Simulation summary

We ran HSE06 ΔSCF on r²SCAN+rVV10 geometries on an O atom (bonded to Ru, and to In of the surface) of intact adsorbed RuO4 on bare non-crystalline InGaZnO₄ (0.86 nm⁻² coverage) (remark: its lab check passed, but had no case like this; one small patch, and a learned potential made the glass; less sure, as electrons probably drifted into a level that the hole pulls down) and found that its core-level O 1s binding energy (from the vacuum level of the adsorbate-free surface, calibrated to one measured line) is 536.67 eV and its core-level O 1s binding-energy shift (relative to the substrate's own line) is 0.62 eV.
When a surface O atom (bonded to Si, and to In of the adsorbate; accepting an H bond from O; 0.3 Å below the adsorbate-free surface's top heavy atom) beside the adsorbed product of the step O-InMe2* + O3 → O-InMe(CH2-OOOH)* (earlier: InMe3 binds at O-H and loses Me as CH4) on (101) face of alpha-cristobalite SiO₂ carrying 4.9 hydroxyls per square nanometre as single silanols (0.61 nm⁻² coverage) is calculated with r²SCAN ΔSCF on r²SCAN+rVV10 geometries (remark: its lab check passed, but had no case like this; the product may have lower forms), the core-level O 1s binding energy (from the vacuum level of the adsorbate-free surface, calibrated to one measured line) is 536.50 eV, the core-level O 1s binding-energy shift (relative to the substrate's own line) is -1.47 eV, the initial-state part of the O 1s shift (relative to the substrate's own line) is -0.88 eV and the final-state (screening) part of the O 1s shift (relative to the substrate's own line) is -0.59 eV.